Computed values

r2SCAN+rVV10 run on Janus monolayer NbOClI of NbOI2 type with Cl on top and I on the bottom, in a form with no polar shift, on its own relaxed lattice (remark: not checked against measurements) finished: total energy minus that of the polar form = 11.30 meV per 8-atom cell
DFT-r2SCAN run on diffusion of the Si vacancy along the coincidence interface of C54 TiSi2(001) with Ta-terminated WC-type TaN(0001), matched at 7:19 surface cells, rotated by 4.2°, TaN strained by -1.2% and -1.8%, with a the shortest axis and c the longest (remark: this method missed its lab check; an idealized interface; the host has moments that may be an artifact) finished: migration energy barrier in the [110] direction = 0.84 eV, in-plane migration barrier perpendicular to [110] = 0.84 eV, lowest-direction migration energy relative to bulk = 0.45 eV, migration barrier in the easiest direction minus the bulk's, plus the segregation energy = -1.11 eV